Calculated properties

Crystal; Symmetry; Theory; Average volume per atom [Å³/atom]
Ru2PtSiP; P3m1; r²SCAN; 14.4